Computed values

Calculations on a Hf substitutional on Cu (Hf_Cu) in chalcopyrite CuInS2 (I-42d) (1 in 8) with PET-OMat-S (machine-learned potential) yield a substitutional energy of 0.50 eV.

With PET-OMat-S (machine-learned potential), we obtain for a Mo substitutional on W (Mo_W) in Zr2W2C3 (R-3m) (1 in 8) a substitutional energy of -0.16 eV.

With rMS-RPBEl, we obtain for Bi substituting for Al in Cr3Si-type Mo3Al (1 in 8) (remark: doubtful: it includes the strain energy of another functional's geometry) a substitutional energy of 2.63 eV.

With DFT-PBEsol, we obtain for Sr substituting for Ca in Ca2AgGa6Sn (C222) (1 in 6) a substitutional energy of -0.25 eV.

With vdW-DF3-opt2, we obtain for a Ga substitutional on Au (Ga_Au) in Sc2AuAg3 (P4mm) (1 in 4) (remark: doubtful: it includes the strain energy of another functional's geometry) a substitutional energy of 0.71 eV.

Calculations on Te substituting for As in Cd2Ge2P3As (C2) (1 in 4) with rev-vdW-DF2 (remark: doubtful: it includes the strain energy of another functional's geometry) yield a substitutional energy of 0.54 eV.

With PET-OMat-S (machine-learned potential), we obtain for a Mn substitutional on Cu (Mn_Cu) in CoCuSn4 (P4/mmm) (1 in 4) a substitutional energy of 0.33 eV.

Calculations on a Pt substitutional on Ni (Pt_Ni) (site 1 of 2) in Ni2Si (Pnma) (1 in 16) with DFT-PBEsol yield a substitutional energy of 0.14 eV.

Calculations on an Al substitutional on In (Al_In) (site 1 of 2) in In3Te4 (R-3m) (1 in 12) with HSE06+D3(BJ) yield a substitutional energy of 0.02 eV.

Calculations on a N substitutional on S (N_S) (site 1 of 3) in Pb5SnS3Se3 (Pmm2) (1 in 12) with SevenNet-l3i5 (machine-learned potential) yield a substitutional energy of 3.02 eV.

Calculations on a Ni substitutional on Co (Ni_Co) (next to 2 Cu and 6 Sn) in Co2AuCu3Sn6 (P312) (1 in 6) with DFT-PBEsol yield a substitutional energy of -0.31 eV.

With r²SCAN+rVV10, we obtain for a Ni substitutional on Mo (Ni_Mo) in 2H-MoSe2 (P63/mmc) (1 in 8) (remark: doubtful: it includes the strain energy of another functional's geometry) a substitutional energy of 3.69 eV.

With DFT (LDA), we obtain for a S substitutional on Se (S_Se) (site 2 of 2) in MoSeTe (Imm2) (1 in 8) (remark: doubtful: it includes the strain energy of another functional's geometry) a substitutional energy of -0.61 eV.

Calculations on a Nb substitutional on Ti (Nb_Ti) in TiPdSi (Pnma) (1 in 8) with DFT (LDA) (remark: doubtful: it includes the strain energy of another functional's geometry) yield a substitutional energy of 0.47 eV.

With r²SCAN+SOC, we obtain for Ge substituting for Bi in Ti6PdBi (Pm-3) (1 in 4) a substitutional energy of -1.42 eV.

With rVV10, we obtain for Br substituting for Ag in AgC4N3 (Ima2) (1 in 4) a substitutional energy of 0.94 eV.